First-principles data

| compound | symmetry | case | method | result |
|---|---|---|---|---|
| Ti₃Mo₃B₄ | Amm2 | - | r2SCAN+DMFT at 600 K with a fixed double counting | percentage of magnetic-ion-derived states at the poorer edge of the DMFT gap Eg, reported as 0 if Eg is zero or set by a wide band 0.00 % |
| C12TeF10 | P21 | - | HSE06 | calculated min. direct gap 3.67 eV |
| Sc₃Fe₈Al | P3m1 | - | r2SCAN | μ_0M (r2SCAN) 0.00 T |
| ZnIn2Te4 | I-4 | (100) surface | r2SCAN+rVV10 | surface energy σ 0.51 J m-2 |